Computed values

formula	case	functional	remark	result
clean Si(111)-(2×2) with adatoms	reaction H2Se(g) → SeH* + H* (dissociative adsorption; SeH goes to the Si adatom and H to the Si rest atom) at an adatom and the nearest rest atom (bare Si and bare Si), surface supercell of 1.54 nm²	r²SCAN+rVV10	not checked against measurements; its electronic state is in doubt; the surface has already gained unpaired spins	E$_{ads}$ before reaction (negative = bound) -0.35 eV
otherwise H-covered Ge(110)	reaction C2H4(g) → C2H4* (addition to dangling bonds; one C atom bonds to each site) at two top atoms that face each other across a trough (bare Ge and bare Ge), 1.36 nm² cell	r²SCAN+rVV10	this method missed its lab check on barriers	barrier height referenced to the adsorbed state 0.21 eV; E$_{TS}$ − E(separated reactants) -0.34 eV; backward reaction barrier 1.80 eV; overall energy barrier (largest rise from any state to a later one) 0.21 eV
protolytic ligand substitution of VCl$_{4}$(g) with CH$_{3}$CH(CH$_{3}$)OH(g) that produces V(CH$_{3}$CH(CH$_{3}$)O)Cl$_{3}$(g) and releases HCl(g)	-	ωB97M-V//ωB97X-D3(BJ)	-	transmission coefficient κ (Eckart tunneling, highest TS, 100 °C) 1.6; transmission coefficient κ (Eckart tunneling, highest TS, 200 °C) 1.3; transmission coefficient κ (Eckart tunneling, highest TS, 300 °C) 1.2; transmission coefficient κ (Eckart tunneling, highest TS, 400 °C) 1.2
amorphous indium gallium zinc oxide with an atomic ratio of In:Ga:Zn = 1:1:2	O atom (bonded to 2 In and 2 Zn; 3.70 Å from the defect) at an O vacancy (charge +2; the missing O was bonded to 2 In and 2 Zn; nearest metals Zn at 2.3 Å, In at 2.3 Å, In at 2.3 Å, Zn at 2.8 Å and Zn at 3.2 Å)	r²SCAN	not checked against measurements; a learned potential made the glass; without the cell's charged background, about 0.2 eV higher per unit of positive charge; with the core hole its sign may differ	initial-state chemical shift of the O 1s binding energy from its mean in the defect-free film 0.23 eV; initial-state O 1s core-level shift (CLS) from the same atom's binding energy in the pristine structure 0.20 eV